ferroelectric orthorhombic hafnium dioxide, carbon-hydrogen pair (C_O–H_i), charge -3, at a 4-fold site of O, C1 symmetry, atom: the defect's C, with 4 Hf as neighbours / r2SCAN meta-GGA / Einstein wavenumber ν̃_E in the stiffest direction with the remaining atoms held fixed: 803 cm⁻¹ / middle principal Einstein frequency of the atom with the rest of the lattice held fixed: 723 cm⁻¹ / Einstein wavenumber along the softest principal axis (all other atoms fixed): 669 cm⁻¹
SnO2 (space group P42/mnm) with 3.12% of the Sn atoms replaced by Ta (8.6×10²⁰ cm⁻³), periodically repeated neutral dopants, lattice constants fixed at the undoped r2SCAN values, no SOC / TASK on r2SCAN geometries (remark: not checked against measurements) / rigid-band EF − E_CBM of the pure host at equal electron concentration: 1.036 eV / N(EF) of the undoped host with rigid bands filled to the same electron concentration: 1.5e+21 per eV per cm³
(001)-oriented SrRuO3/P4mm-BaTiO3/SrRuO3 heterostructure with RuO2-terminated electrodes under short-circuit boundary conditions, 17 cation planes thick, ending in BaO, cubic perovskite SrRuO3 strained to fit the film, abrupt single-domain model, with Ca in place of all the outermost cations at its top interface, polarized away from the top interface, planes counted from the interface that the polarization points away from / r2SCAN+rVV10 (remark: not checked against measurements) / plane-resolved DOS at E = EF in cation plane no. 1: 0.030 per eV per cation / plane-resolved DOS at E = EF in cation plane no. 2: 0.050 per eV per cation / plane-resolved DOS at E = EF in cation plane no. 3: 0.0016 per eV per cation / plane-resolved DOS at E = EF in cation plane no. 4: 0.0021 per eV per cation / plane-resolved DOS at E = EF in cation plane no. 5: 3.9e-05 per eV per cation / plane-resolved DOS at E = EF in cation plane no. 6: 0.00012 per eV per cation
HfO2/SiO2/Si(001), Si atom (bonded to 1 O at 1.59 Å and 2 Si at 2.27 to 2.30 Å; 0.0 Å from the defect's centre; 1.0 Å into the Si from the Si/SiO2 interface at the channel's lower face) at a Si dangling bond (backed by two Si and one O) (charge +1; 1.0 Å into the Si from the Si/SiO2 interface at the channel's lower face) in a stack / HSE06 hybrid DFT (remark: one small model of the interface) / IAO partial charge on Si in the ground state: 0.85 e
hcp-Ru(0001)/FeB-type-TiSi(010) interface, stack order bottom → top, 15:3 coincidence-lattice match, strained by at most 1.6%, twist angle 8° between consecutive crystals' close-packed rows / PBEsol + Landauer transport (remark: the same calculation in r2SCAN missed its lab check on sharp joins of pure metals; an idealized interface) / area-normalized resistance: 4.09 fΩ m² / average reflection probability R for electrons incident from the lower Ru side: 90.4 % / mean electron reflection probability for incidence from the upper TiSi: 39.8 % / Landauer G/A: 0.1591 ×10¹⁵ S/m²
Mo(110) with adsorbed CH3C(O)2CHC(CH2)O / optB88-vdW//rev-vdW-DF2 (remark: the same calculation in rev-vdW-DF2 missed its lab check) / formation energy w.r.t. CH4(g) + H2O(g) + H2(g): 1.77 eV
orthorhombic hafnium monosilicide (HfSi) (Pnma), hop of a host Hf atom into an adjacent Hf vacancy, jump vector (-0.35, 0.5, 0.25) in fractional coordinates, jump length 3.33 Å / r2SCAN meta-GGA (remark: not checked against measurements) / migration energy Em: 3.41 eV
vacancy-compensated Ni-doped HfO2 (monoclinic, P21/c) with 9.38% Ni on cation sites and 4.69% vacancies on O sites, cell and ions relaxed to zero stress, single Hf29Ni3O61 SQS cell / DFT (PBEsol) (remark: not checked against measurements) / energy difference from the polar Pca2_1 phase, E − E(Pca2_1): -43.7 meV per formula unit
H-terminated InP(001)-(2×2), neutral Al atom on In's site, one H per dimer, 1.39 nm² cell / r2SCAN+rVV10 / average Al–host bond length for Al in the second atomic layer: 2.42 Å / mean length of the Al atom's bonds to the host (in the fourth atomic layer): 2.37 Å / average Al–host bond length for Al in the sixth atomic layer: 2.39 Å / mean length of the Al atom's bonds to the host (in the eighth atomic layer): 2.38 Å / mean length of the Al atom's bonds to the host (in the tenth atomic layer): 2.40 Å
zinc-blende SiGe (F-43m), Ni on Si's site, an ordered alloy, net spin 2 μB at charge 0 and 1 μB at charge -1 / HSE06 hybrid DFT (remark: the same atoms are lower as another defect; the spin is unsure; from an extrapolated curve; such barriers missed their lab check, and real ones can be far lower) / classical hole capture barrier at charge -1 from the configuration coordinate diagram: 0.12 eV
single interstitial Zn atom in a-MgAl2O4, defect charge 0, energetically preferred site of each cell, arithmetic mean over cells / r2SCAN meta-GGA (remark: this method missed its lab check; a learned potential made the glass) / distance from Zn to its nearest neighbor: 2.12 Å
HfO2:Mg (Pca2₁, 3.12% cation-site substitution, 1.56% of O sites vacant for charge balance), (111) film, in-plane biaxial strain +3%, a single quasi-random Hf31MgO63 configuration / r2SCAN+rVV10 / volume/cation: 34.23 Å3 / average polar distortion amplitude per anion, measured from the fluorite positions: 0.233 Å / mean of the two in-plane normal stresses (positive in tension): 9.2 GPa
zinc-blende gallium(III) phosphide, carbon at the gallium position (C_Ga) / r2SCAN with HSE06 band edges (remark: a charge may not be stable; this method missed its lab check) / lowest value of q among the stable charge states: -2 e
cubic iridium (Ir) (Fm-3m), fluorine interstitial defect (F_i) / r2SCAN + defect scattering theory / Δρ0/c in the dilute limit: 5.27 μΩ cm per at.%
non-crystalline In–Ga–Zn oxide with [In]:[Ga]:[Zn] = 3:2:1, metal atom (of those within 4 Å) whose 1s level changes most at an O vacancy (charge +2) / LAK ΔSCF on r2SCAN geometries (remark: not checked against measurements; a learned potential made the glass) / site-to-site variation (1σ) in the In 3d core-level shift across the 4 sites where the atom in question is In: 0.19 eV
gas-phase dissociative electron attachment e⁻ + ZnMe(tBu) → Zn(tBu) + CH3⁻ / r2SCAN-D4//ωB97X-D3(BJ) (remark: not checked against measurements) / thermodynamic threshold energy at 0 K: 2.84 eV
tetragonal PbTiO3 (P4mm), N on O's site, on the 2c site with 2 Ti neighbours at a mean 1.97 Å / r2SCAN meta-GGA (remark: this charge state isn't settled) / Bader charge of the N atom in charge state +3: -0.22 e
orthorhombic silicon carbodiimide nitride (Si2CN4) (Aea2), oxygen at the nitrogen position (O_N), lattice site of multiplicity 8 and Wyckoff letter b, bonded to 1 C, bond lengths averaging 1.21 Å / DD-RSH-CAM (remark: a further charge may be stable; this method missed its lab check) / upper limit of the stable charge-state range: 1 e / lowest value of q among the stable charge states: -1 e
dried amorphous SiO2, with strained, exposed Si and 1.4 free OH per nm², N atom (bonded to 2 N) of intact adsorbed benzotriazole, coverage 0.69 per nm² / r2SCAN ΔSCF on r2SCAN+rVV10 geometries (remark: its lab check passed, but had no case like this; one small patch, and a learned potential made the glass; the surface is metastable, as it has a lower form; less sure, as electrons probably drifted into a level that the hole pulls down) / N 1s BE (vs. E_vac of the adsorbate-free surface, one-point calibration to experiment): 407.83 eV
otherwise H-covered 4H-SiC(0001), reaction H(g) + F* → HF(g) (abstraction by a radical) at a surface Si atom, neighbouring Si site occupied by H, cell area 0.98 nm² / transition-state theory on r2SCAN+rVV10 (remark: this method missed its lab check on barriers) / log10 of the reaction rate per free site in s⁻¹ from the gas at 1 Torr and 1100 °C: 0.6 / log10 of the reaction rate per free site in s⁻¹ from the gas at 1 Torr and 1350 °C: 1.4 / log10 of the reaction rate per free site in s⁻¹ from the gas at 1 Torr and 1600 °C: 2.1
gaseous OsCp2, name: bis(cyclopentadienyl)osmium / binary-encounter-Bethe (BEB) theory on Hartree-Fock orbitals with an ωB97M-V threshold (remark: not checked against measurements; Hartree-Fock's electronic state may differ from DFT's) / electron-impact total ionization cross section (TICS) at 50 eV: 28.1 Å² / electron-impact total ionization cross section (TICS) at 70 eV: 29.3 Å² / electron-impact total ionization cross section (TICS) at 100 eV: 28.2 Å² / electron-impact total ionization cross section (TICS) at 200 eV: 22.2 Å² / electron-impact total ionization cross section (TICS) at 500 eV: 13.0 Å² / electron-impact total ionization cross section (TICS) at 1000 eV: 7.86 Å²
encounter complex for gas-phase conversion of Nb(CH3)3Cl2 and AlH3 into NbH(CH3)2Cl2 and AlH2(CH3) by ligand exchange, S = 0 / PW6B95-D3(BJ)//ωB97X-D3(BJ) (remark: not checked against measurements) / enthalpy at 298 K with respect to the infinitely separated reactants: -108.7 kJ mol⁻¹
N_O in a stack of (010)-oriented m-ZrO2 between (001)-oriented TiN electrodes, in m-ZrO2, 9.8 Å from the outermost atomic plane of the electrode at interface 1, coordinated by 3 Zr, 9.2×10¹³ cm⁻² / HSE06 hybrid DFT (remark: one site in one model) / defect charge state with EF aligned to the electrode Fermi level: -1 e / number of electrons donated to the metal gate by the defect, Bader partitioning: -0.38 / d_min of the N atom (bond to Zr): 1.99 Å / net Bader charge of the N atom: -1.64 e
bare α-Al2O3(0001), Cl atom (bonded to Al of the surface) of the adsorbed product of the step HfCl4 → HfCl3* + Cl*, coverage 0.73 per nm² / PBEsol ΔSCF on r2SCAN+rVV10 geometries (remark: not checked against measurements; the product may have lower forms) / Cl 2p3/2 core-level shift (CLS) from the line of Cl bound to Hf in gas-phase HfCl4: -3.39 eV
HfSiO4 (I41/amd), F migration by the vacancy mechanism, path: the lowest for long-range travel, on O's site, paired with a vacancy of O, charge +1 / HSE06 hybrid DFT (remark: a rival form or path lies close; not checked against measurements) / lowest eigenvalue of the saddle-point elastic dipole tensor relative to the orientation-averaged ground state (positive for lattice expansion): -3.0 eV / intermediate principal value of the saddle-point elastic dipole tensor relative to the orientation-averaged ground state (positive = expansive): -1.1 eV / highest principal value of the activation elastic dipole tensor (saddle point minus orientation-averaged ground state, positive for expansion): 5.4 eV
reaction SnHF2⁺(g) → SnHF(g) + F⁺(g) / ωB97M-V//ωB97X-D3(BJ) (remark: not checked against measurements) / dissociation energy at 0 K: 11.99 eV
Si-N hydrolysis reaction, assisted by H2PO4⁻, in aqueous etching of silicon nitride (modeled as a Si(OH)3-NH2 cluster), with 3 extra explicit water molecules and 1 M etchant, via an associative route / ωB97M-V/C-PCM//B3LYP-D4 (remark: this method missed its lab check) / Gibbs energy change ΔG for forming the prereaction complex from the separated reactants at 25 °C: 16.4 kJ mol⁻¹ / Gibbs free energy of the first transition state (Si-O bond formation and 2 H transfers) relative to the separated reactants at 25 °C: 28.4 kJ mol⁻¹ / Gibbs free energy of the intermediate (adduct) relative to the separated reactants at 25 °C: -9.1 kJ mol⁻¹ / Gibbs energy at 25 °C of the second transition state, where the silicon–nitrogen bond breaks, referenced to infinitely separated reactants: 2.1 kJ mol⁻¹ / Gibbs free energy of the product complex relative to the separated reactants at 25 °C: -53.6 kJ mol⁻¹
gaseous Si(OH)⁻, triplet, anion of: hydroxosilicon / ωB97X-D3(BJ) / harm. freq. (mode 1/3, ascending): 671 cm⁻¹ / harm. freq. (mode 2/3, ascending): 786 cm⁻¹ / harm. freq. (mode 3/3, ascending): 3902 cm⁻¹
InGaZnO4 (P2/m), S migration by the interstitial mechanism, with its cations ordered, path: the lowest for long-range travel along one line, charge +2 / r2SCAN meta-GGA (remark: not checked against measurements) / diffusion barrier: 1.36 eV
Dy2O3 (Ia-3), As on O's site / r2SCAN with HSE06 band edges (remark: this method missed its lab check on levels) / zero-phonon line for hole capture in charge state -1: 3.40 eV / dFC (hole capture, initial charge state -1): 0.97 eV / average vibrational quantum for hole capture by a center of charge -1: 49 meV / lower limit on the Huang–Rhys factor for hole capture by a center of charge -1: 19.9 / classical activation energy for non-radiative capture of a hole by the defect with charge -1: 1.53 eV / emission linewidth at 300 K for hole capture by the -1 charge state: 0.60 eV
the gas-phase dissociative electron attachment e⁻ + GeCl(NMe2) → GeCl + NMe2⁻ / r2SCAN-D4//ωB97X-D3(BJ) (remark: not checked against measurements) / thermodynamic threshold energy at 0 K: 2.77 eV
ZrO2 (P42/nmc), interstitial Ar / HSE06 hybrid DFT (remark: a lower state may be missing; the carriers may be the host's own; this method missed its lab check on levels) / zero-phonon line for hole capture in charge state -1: 5.38 eV / dFC (hole capture, initial charge state -1): 0.45 eV / average vibrational quantum for hole capture by a center of charge -1: 75 meV / lower limit on the Huang–Rhys factor for hole capture by a center of charge -1: 6.0 / classical activation energy for non-radiative capture of a hole by the defect with charge -1: 13.51 eV / PL peak position for radiative hole capture by the -1 charge state: 4.93 eV